{"compound": "CHCHCCCHC* dissociation into CHCHC* and CCHC* on Ir(211)", "method": "harmonic transition-state theory on r2SCAN+rVV10//rev-vdW-DF2", "remark": "the same calculation in rev-vdW-DF2 missed its lab check on barriers", "log10 of the forward rate constant in s⁻¹ at 200 °C": -1.4, "log10 of the forward rate constant in s⁻¹ at 300 °C": 1.2, "log10 of the forward rate constant in s⁻¹ at 400 °C": 2.9, "log10 of the reverse rate coefficient in s⁻¹ per surface site at 300 °C, for unit coverages of the reacting species": -4.3}
{"compound": "the reaction SiHOH* → OH* + SiH* on W(110)", "method": "harmonic transition-state theory on rev-vdW-DF2", "remark": "this method missed its lab check on barriers", "log10 of the forward rate constant in s⁻¹ at 200 °C": 4.7, "log10 of the forward rate constant in s⁻¹ at 300 °C": 6.0, "log10 of the forward rate constant in s⁻¹ at 400 °C": 7.0, "log10 of the reverse rate coefficient in s⁻¹ per surface site at 300 °C, for unit coverages of the reacting species": 4.8}
{"compound": "reaction tmm* → CH2C(CH)CH2* + H* on Mo(111)", "system": "tmm: trimethylenemethane", "method": "harmonic transition-state theory on RPBE//rev-vdW-DF2", "log10 of the forward rate constant in s⁻¹ at 200 °C": 3.4, "log10 of the forward rate constant in s⁻¹ at 300 °C": 5.1, "log10 of the forward rate constant in s⁻¹ at 400 °C": 6.3, "log10 of the reverse rate coefficient in s⁻¹ per surface site at 300 °C, for unit coverages of the reacting species": 5.3}
{"compound": "formation of HCl* and Al* from AlCl* and H* on the Al-terminated Al₃Ti (110) facet", "method": "harmonic transition-state theory on rev-vdW-DF2", "remark": "this method missed its lab check on barriers", "log10 of the forward rate constant in s⁻¹ at 200 °C, per site at unit coverages": -6.5, "log10 of the forward rate constant in s⁻¹ at 300 °C, per site at unit coverages": -3.0, "log10 of the forward rate constant in s⁻¹ at 400 °C, per site at unit coverages": -0.5, "log10 of the reverse rate coefficient in s⁻¹ per surface site at 300 °C, for unit coverages of the reacting species": 9.7}
{"compound": "elementary step HCHO* → HCO* + H* on the Al-terminated (110) surface of γ-TiAl", "method": "harmonic transition-state theory on r2SCAN+rVV10//rev-vdW-DF2", "remark": "the same calculation in rev-vdW-DF2 missed its lab check on barriers; the slab's lower magnetic state isn't used", "log10 of the forward rate constant in s⁻¹ at 200 °C": 6.1, "log10 of the forward rate constant in s⁻¹ at 300 °C": 7.4, "log10 of the forward rate constant in s⁻¹ at 400 °C": 8.3, "log10 of the reverse rate coefficient in s⁻¹ per surface site at 300 °C, for unit coverages of the reacting species": 6.2, "log10 of the reactive sticking probability at 300 °C": 0.0}
{"compound": "decomposition of the BN adsorbate to B and N adatoms on mixed Al/Sc-terminated Al₃Sc(111)", "method": "harmonic transition-state theory on rev-vdW-DF2", "remark": "this method missed its lab check on barriers; the surface itself rearranges", "log10 of the forward rate constant in s⁻¹ at 200 °C": 0.5, "log10 of the forward rate constant in s⁻¹ at 300 °C": 2.7, "log10 of the forward rate constant in s⁻¹ at 400 °C": 4.2}
{"compound": "Ir(CH₂CHCH₂)(CO)* dissociation into Ir(CH₂CHCH₂)* and CO* on the Al/Ir-terminated IrAl(110) surface", "method": "harmonic transition-state theory on optB88-vdW//rev-vdW-DF2", "remark": "the same calculation in rev-vdW-DF2 missed its lab check on barriers", "log10 of the forward rate constant in s⁻¹ at 200 °C": 6.4, "log10 of the forward rate constant in s⁻¹ at 300 °C": 7.5, "log10 of the forward rate constant in s⁻¹ at 400 °C": 8.2, "log10 of the reverse rate coefficient in s⁻¹ per surface site at 300 °C, for unit coverages of the reacting species": 7.2}
{"compound": "the reaction CH2CHCH* → CHCHCH* + H* on Cu(111)", "method": "harmonic transition-state theory on optB88-vdW//rev-vdW-DF2", "remark": "the same calculation in rev-vdW-DF2 missed its lab check on barriers", "log10 of the forward rate constant in s⁻¹ at 200 °C": 2.8, "log10 of the forward rate constant in s⁻¹ at 300 °C": 4.6, "log10 of the forward rate constant in s⁻¹ at 400 °C": 5.9, "log10 of the reverse rate coefficient in s⁻¹ per surface site at 300 °C, for unit coverages of the reacting species": 8.1}
{"compound": "the reaction CHCHCHCH* → CHCHCH* + CH* on N/Ti-terminated TiN(100)", "method": "harmonic transition-state theory on rev-vdW-DF2", "remark": "this method missed its lab check on barriers", "log10 of the forward rate constant in s⁻¹ at 200 °C": -6.5, "log10 of the forward rate constant in s⁻¹ at 300 °C": -3.3, "log10 of the forward rate constant in s⁻¹ at 400 °C": -1.1, "log10 of the reverse rate coefficient in s⁻¹ per surface site at 300 °C, for unit coverages of the reacting species": 8.6}
{"compound": "reaction Al(iPr-amd)I* → AlI* + iPr-amd* on Al/Co-terminated CoAl(110)", "system": "iPr-amd: N,N'-diisopropylacetamidinate", "method": "harmonic transition-state theory on r2SCAN+rVV10//rev-vdW-DF2", "remark": "the same calculation in rev-vdW-DF2 missed its lab check on barriers; a bond is so stretched that an adsorbate may be little more than its pieces; the program warned about an electronic state; the barrier may be far too high, as the path may not begin at the reactant's lowest pose; the slab's lower magnetic state isn't used", "log10 of the forward rate constant in s⁻¹ at 200 °C": -6.4, "log10 of the forward rate constant in s⁻¹ at 300 °C": -3.5, "log10 of the forward rate constant in s⁻¹ at 400 °C": -1.4}
{"compound": "reaction Rh(C2H4)2(Cp)* → Rh(cyclo[CCHCHCHCH])(C2H4)2* + H* on Rh(211) precovered with 15.7 H per nm²", "system": "simulation cell of 1.78 nm² in the surface plane", "method": "harmonic transition-state theory on optB88-vdW//rev-vdW-DF2", "remark": "the same calculation in rev-vdW-DF2 missed its lab check on clean surfaces' barriers; may be too fast, as any rise to the separated fragments isn't counted", "log10 of the forward rate constant in s⁻¹ at 200 °C": 8.6, "log10 of the forward rate constant in s⁻¹ at 300 °C": 9.4, "log10 of the forward rate constant in s⁻¹ at 400 °C": 10.0}
{"compound": "the reaction CH3NH* → CH3N* + H* on Ni-terminated δ-Ni2Si(100) (axes b < a < c)", "method": "harmonic transition-state theory on r2SCAN+rVV10//rev-vdW-DF2", "remark": "the same calculation in rev-vdW-DF2 missed its lab check on barriers", "log10 of the forward rate constant in s⁻¹ at 200 °C": -1.5, "log10 of the forward rate constant in s⁻¹ at 300 °C": 1.1, "log10 of the forward rate constant in s⁻¹ at 400 °C": 2.9, "log10 of the reverse rate coefficient in s⁻¹ per surface site at 300 °C, for unit coverages of the reacting species": 4.3}
{"compound": "dissociation of adsorbed CH₃C(C)N into adsorbed CH₃CC and N on Co(0001)", "method": "harmonic transition-state theory on rev-vdW-DF2", "remark": "this method missed its lab check on barriers", "log10 of the forward rate constant in s⁻¹ at 200 °C": 4.1, "log10 of the forward rate constant in s⁻¹ at 300 °C": 5.8, "log10 of the forward rate constant in s⁻¹ at 400 °C": 6.9, "log10 of the reverse rate coefficient in s⁻¹ per surface site at 300 °C, for unit coverages of the reacting species": 2.7}
{"compound": "the reaction CHC* → CH* + C* on Ru(0001) precovered with 3.9 CN per nm²", "system": "1.02 nm² cell", "method": "harmonic transition-state theory on RPBE//rev-vdW-DF2", "log10 of the forward rate constant in s⁻¹ at 200 °C": 1.9, "log10 of the forward rate constant in s⁻¹ at 300 °C": 3.8, "log10 of the forward rate constant in s⁻¹ at 400 °C": 5.1, "log10 of the reverse rate coefficient in s⁻¹ per surface site at 300 °C, for unit coverages of the reacting species": 3.9}
{"compound": "CHCHCHCC(a) → CHCHCC(a) + CH(a) at the Al-terminated Al₃Ta(110) surface", "method": "harmonic transition-state theory on r2SCAN+rVV10//rev-vdW-DF2", "remark": "the same calculation in rev-vdW-DF2 missed its lab check on barriers", "log10 of the forward rate constant in s⁻¹ at 200 °C": -4.9, "log10 of the forward rate constant in s⁻¹ at 300 °C": -1.8, "log10 of the forward rate constant in s⁻¹ at 400 °C": 0.4, "log10 of the reverse rate coefficient in s⁻¹ per surface site at 300 °C, for unit coverages of the reacting species": 1.9}
{"compound": "reaction Mo((CH3)3CN)(NH)* → Mo((CH3)3CN)* + NH* on Mo/N-terminated β-Mo2N(001)", "method": "harmonic transition-state theory on rev-vdW-DF2", "remark": "this method missed its lab check on barriers; the program warned about an electronic state", "log10 of the forward rate constant in s⁻¹ at 200 °C": -3.3, "log10 of the forward rate constant in s⁻¹ at 300 °C": -0.4, "log10 of the forward rate constant in s⁻¹ at 400 °C": 1.5, "log10 of the reverse rate coefficient in s⁻¹ per surface site at 300 °C, for unit coverages of the reacting species": 7.0}
{"compound": "scission of SiCl₃* into SiCl₂* and Cl* on Si-terminated MnP-type RhSi(011) (cell axes ordered b < a < c)", "method": "harmonic transition-state theory on r2SCAN+rVV10//rev-vdW-DF2", "remark": "the same calculation in rev-vdW-DF2 missed its lab check on barriers; no saddle, as the path falls straight to the products", "log10 of the forward rate constant in s⁻¹ at 200 °C": 13.0, "log10 of the forward rate constant in s⁻¹ at 300 °C": 13.1, "log10 of the forward rate constant in s⁻¹ at 400 °C": 13.0, "log10 of the reverse rate coefficient in s⁻¹ per surface site at 300 °C, for unit coverages of the reacting species": 6.7}
{"compound": "*SiHBr₂ → *SiBr₂ + *H on TaSi₂(101̄2) (Si-terminated)", "method": "harmonic transition-state theory on RPBE//rev-vdW-DF2", "log10 of the forward rate constant in s⁻¹ at 200 °C": 11.6, "log10 of the forward rate constant in s⁻¹ at 300 °C": 11.9, "log10 of the forward rate constant in s⁻¹ at 400 °C": 12.2, "log10 of the reverse rate coefficient in s⁻¹ per surface site at 300 °C, for unit coverages of the reacting species": 10.9}
{"compound": "surface step HBr* + O* → OH* + Br* over Si-terminated MoSi₂(112) (tetragonal phase)", "method": "harmonic transition-state theory on RPBE//rev-vdW-DF2", "remark": "the surface itself rearranges", "log10 of the forward rate constant in s⁻¹ at 200 °C, per site at unit coverages": 11.5, "log10 of the forward rate constant in s⁻¹ at 300 °C, per site at unit coverages": 11.5, "log10 of the forward rate constant in s⁻¹ at 400 °C, per site at unit coverages": 11.5, "log10 of the reverse rate coefficient in s⁻¹ per surface site at 300 °C, for unit coverages of the reacting species": -4.5}
{"compound": "*MoO(OH)Cl₂ → *MoO₂Cl₂ + *H on Mo₅Si₃(110) (Si-terminated)", "method": "harmonic transition-state theory on RPBE//rev-vdW-DF2", "remark": "a bond is so stretched that an adsorbate may be little more than its pieces; a lower path, on which other bonds change too, may exist; the barrier may be far too high, as the path may not begin at the reactant's lowest pose", "log10 of the forward rate constant in s⁻¹ at 200 °C": -2.7, "log10 of the forward rate constant in s⁻¹ at 300 °C": 0.1, "log10 of the forward rate constant in s⁻¹ at 400 °C": 2.0}
{"compound": "the reaction CH3I* → CH3* + I* on Al/Ni-terminated NiAl(110)", "method": "harmonic transition-state theory on RPBE//rev-vdW-DF2", "log10 of the forward rate constant in s⁻¹ at 200 °C": 8.5, "log10 of the forward rate constant in s⁻¹ at 300 °C": 9.4, "log10 of the forward rate constant in s⁻¹ at 400 °C": 10.1, "log10 of the reverse rate coefficient in s⁻¹ per surface site at 300 °C, for unit coverages of the reacting species": 4.2, "log10 of the reactive sticking probability at 300 °C": -6.7}
{"compound": "elementary step *SiClF₂ → *SiF₂ + *Cl on the Si/Ti-terminated (131) facet of TiSi₂ (C54 structure, a < b < c)", "method": "harmonic transition-state theory on optB88-vdW//rev-vdW-DF2", "remark": "the same calculation in rev-vdW-DF2 missed its lab check on barriers", "log10 of the forward rate constant in s⁻¹ at 200 °C": 12.3, "log10 of the forward rate constant in s⁻¹ at 300 °C": 12.3, "log10 of the forward rate constant in s⁻¹ at 400 °C": 12.3, "log10 of the reverse rate coefficient in s⁻¹ per surface site at 300 °C, for unit coverages of the reacting species": 6.8}
{"compound": "*SiBr₂I₂ → *SiBr₂I + *I on Mo₃Si(110) (Si-terminated)", "method": "harmonic transition-state theory on optB88-vdW//rev-vdW-DF2", "remark": "the same calculation in rev-vdW-DF2 missed its lab check on barriers; the barrier may be too low, as DFT didn't follow the whole path; the saddle is mainly another motion than the bond's breaking", "log10 of the forward rate constant in s⁻¹ at 200 °C": 9.2, "log10 of the forward rate constant in s⁻¹ at 300 °C": 9.8, "log10 of the forward rate constant in s⁻¹ at 400 °C": 10.2, "log10 of the reverse rate coefficient in s⁻¹ per surface site at 300 °C, for unit coverages of the reacting species": 5.2, "log10 of the reactive sticking probability at 300 °C": 0.0}
{"compound": "CCHCO* dissociation into CHC* and CO* on Ni(111)", "method": "harmonic transition-state theory on RPBE//rev-vdW-DF2", "log10 of the forward rate constant in s⁻¹ at 200 °C": 10.1, "log10 of the forward rate constant in s⁻¹ at 300 °C": 10.8, "log10 of the forward rate constant in s⁻¹ at 400 °C": 11.2, "log10 of the reverse rate coefficient in s⁻¹ per surface site at 300 °C, for unit coverages of the reacting species": 0.3}
{"compound": "the reaction CH3N* → CH2N* + H* on Si-terminated TiSi(210) (axes b < c < a)", "method": "harmonic transition-state theory on rev-vdW-DF2", "remark": "this method missed its lab check on barriers", "log10 of the forward rate constant in s⁻¹ at 200 °C": 5.7, "log10 of the forward rate constant in s⁻¹ at 300 °C": 6.9, "log10 of the forward rate constant in s⁻¹ at 400 °C": 7.7, "log10 of the reverse rate coefficient in s⁻¹ per surface site at 300 °C, for unit coverages of the reacting species": 11.0}
{"compound": "*NH₃ + *Br → *NH₂ + *HBr step over N-terminated ε-phase TaN(101̄1)", "method": "harmonic transition-state theory on r2SCAN+rVV10//rev-vdW-DF2", "remark": "the same calculation in rev-vdW-DF2 missed its lab check on barriers; probably too high; only an estimate, as no saddle converged", "log10 of the forward rate constant in s⁻¹ at 200 °C, per site at unit coverages": -7.4, "log10 of the forward rate constant in s⁻¹ at 300 °C, per site at unit coverages": -3.6, "log10 of the forward rate constant in s⁻¹ at 400 °C, per site at unit coverages": -0.9, "log10 of the reverse rate coefficient in s⁻¹ per surface site at 300 °C, for unit coverages of the reacting species": 9.9}
{"compound": "reaction Al(C2H5)(Cp)* → Al(C2H5)* + (Cp)* on Al-terminated θ-CuAl2(001)", "method": "harmonic transition-state theory on rev-vdW-DF2", "remark": "this method missed its lab check on barriers; a bond is so stretched that an adsorbate may be little more than its pieces; the saddle has no imaginary mode on a rigid slab", "log10 of the forward rate constant in s⁻¹ at 200 °C": 12.1, "log10 of the forward rate constant in s⁻¹ at 300 °C": 12.2, "log10 of the forward rate constant in s⁻¹ at 400 °C": 12.2}
{"compound": "the reaction H2* + Cl* → HCl* + H* on Si-terminated NiSi2(111)", "method": "harmonic transition-state theory on RPBE//rev-vdW-DF2", "log10 of the forward rate constant in s⁻¹ at 200 °C, per site at unit coverages": -3.9, "log10 of the forward rate constant in s⁻¹ at 300 °C, per site at unit coverages": -1.6, "log10 of the forward rate constant in s⁻¹ at 400 °C, per site at unit coverages": 0.0, "log10 of the reverse rate coefficient in s⁻¹ per surface site at 300 °C, for unit coverages of the reacting species": 7.5}
{"compound": "reaction Rh(C₂H₅)(CO)₂* + H* → Rh(CO)₂* + C₂H₆* on the Al/Rh-terminated RhAl(110) surface", "method": "harmonic transition-state theory on RPBE//rev-vdW-DF2", "log10 of the forward rate constant in s⁻¹ at 200 °C, per site at unit coverages": 7.3, "log10 of the forward rate constant in s⁻¹ at 300 °C, per site at unit coverages": 8.3, "log10 of the forward rate constant in s⁻¹ at 400 °C, per site at unit coverages": 8.9, "log10 of the reverse rate coefficient in s⁻¹ per surface site at 300 °C, for unit coverages of the reacting species": 0.4}
{"compound": "dissociation of adsorbed Ni(CH₃NC(CH₃)NCH₂) into adsorbed Ni and adsorbed CH₃NC(CH₃)NCH₂ on Ni/Si-terminated NiSi(111)", "method": "harmonic transition-state theory on optB88-vdW//rev-vdW-DF2", "remark": "the same calculation in rev-vdW-DF2 missed its lab check on barriers; the saddle has no imaginary mode on a rigid slab", "log10 of the forward rate constant in s⁻¹ at 200 °C": 2.5, "log10 of the forward rate constant in s⁻¹ at 300 °C": 4.1, "log10 of the forward rate constant in s⁻¹ at 400 °C": 5.3, "log10 of the reverse rate coefficient in s⁻¹ per surface site at 300 °C, for unit coverages of the reacting species": 6.7}
{"compound": "CHCHCHC* dissociation to CHCHC* + CH* over the Ru/Si-terminated CsCl-type RuSi(110) slab", "method": "harmonic transition-state theory on optB88-vdW//rev-vdW-DF2", "remark": "the same calculation in rev-vdW-DF2 missed its lab check on barriers", "log10 of the forward rate constant in s⁻¹ at 200 °C": -3.5, "log10 of the forward rate constant in s⁻¹ at 300 °C": -0.6, "log10 of the forward rate constant in s⁻¹ at 400 °C": 1.5, "log10 of the reverse rate coefficient in s⁻¹ per surface site at 300 °C, for unit coverages of the reacting species": 1.1}